## CrZnAsSe in P3m1
r2SCAN results
crystallographic density D_x: 5.68 g cm⁻³
energy above the lowest-energy combination of other phases: 171 meV atom⁻¹
atomization energy per atom: 3.05 eV/atom
DOS at the Fermi level: 0.18 per eV per atom

## Na2PbTiO4 in P4/nmm
r2SCAN results
crystallographic density D_x: 4.79 g cm⁻³
energy above the lowest-energy combination of other phases: 82 meV atom⁻¹
atomization energy per atom: 4.85 eV/atom

## MnNi4Be2Bi in P4/nmm
r2SCAN+rVV10 results
crystallographic density D_x: 8.54 g cm⁻³
atomization energy per atom: 4.44 eV/atom
DOS at the Fermi level: 0.28 per eV per atom

## W2Mn7B6 in P-42_1m
r2SCAN results
crystallographic density D_x: 9.45 g cm⁻³
atomization energy per atom: 5.38 eV/atom
DOS at the Fermi level: 0.467 per eV per atom

## InAlF4 in P3221
PBE results
crystallographic density D_x: 2.45 g cm⁻³
energy above the lowest-energy combination of other phases: 48 meV atom⁻¹
atomization energy per atom: 4.59 eV/atom

## UAuAl in Pnma
r2SCAN results
crystallographic density D_x: 12.01 g cm⁻³
energy above the lowest-energy combination of other phases: 12 meV atom⁻¹
atomization energy per atom: 4.59 eV/atom
DOS at the Fermi level: 0.86 per eV per atom

## Si2NHCl6 in Cm
r2SCAN+D4 results
crystallographic density D_x: 1.85 g cm⁻³
energy above the lowest-energy combination of other phases: 38 meV atom⁻¹

## MoMn4B2P in I4/mcm
r2SCAN results
crystallographic density D_x: 7.04 g cm⁻³
atomization energy per atom: 4.64 eV/atom
DOS at the Fermi level: 0.474 per eV per atom

## Cs2CoO3 in Cc
r2SCAN+U results
crystallographic density D_x: 4.22 g cm⁻³
energy above the lowest-energy combination of other phases: 91 meV atom⁻¹

## Ba2NiC2 in P-3m1
r2SCAN results
crystallographic density D_x: 5.20 g cm⁻³
atomization energy per atom: 4.93 eV/atom
DOS at the Fermi level: 0.46 per eV per atom

## K2NiC2 in P-3m1
r2SCAN+rVV10 results
crystallographic density D_x: 2.45 g cm⁻³
energy above the lowest-energy combination of other phases: 101 meV atom⁻¹
atomization energy per atom: 4.35 eV/atom

## Li3Ti4O9 in Amm2
PBEsol results
crystallographic density D_x: 3.66 g cm⁻³
DOS at the Fermi level: 0.11 per eV per atom